Calculated properties

| Formula | Symmetry | Case | Method | Remark | Energy of formation [eV] |
|---|---|---|---|---|---|
| Hg₂Cd₂S₃Te | Pm | neutral Te antisite on the S site (site 2 of 3), 32-atom supercell, referenced to the pure elements | SCAN | doubtful: it includes the strain energy of another functional's geometry | 0.38 |
| As₂SSe₂ | R-3m | neutral Li interstitial, 35-atom supercell, referenced to the pure elements | DFT-LDA | doubtful: it includes the strain energy of another functional's geometry | -0.84 |
| In₆AuSr₂ | P-3 | neutral In vacancy, 27-atom supercell, referenced to the pure elements | rMS-RPBEl | doubtful: it includes the strain energy of another functional's geometry | 0.78 |
| In7P2As4Sb | P1 | neutral As-on-P antisite (site 2 of 2), 42-atom cell, from the pure elements | MACE-MPA-0 (machine-learned potential) | - | -0.13 |
| Hf2RhAu3 | P4mm | neutral Rh-on-Au antisite (next to 5 Au and 5 Hf), 24-atom cell, from the pure elements | HSE | doubtful: it includes the strain energy of another functional's geometry | -1.01 |
| MoV₂ | Fd-3m | neutral Mo vacancy, Mo-rich environment, 24 atoms per supercell | MS1 | - | 5.42 |
| MnSrTeO₆ | P312 | neutral O vacancy, 27-atom supercell, referenced to the pure elements | r²SCAN | - | 3.29 |
| Sc2FeAu | P4/mmm | neutral Sc-on-Fe antisite, 32-atom cell, from the pure elements | MACE-MPA-0 (machine-learned potential) | - | 1.08 |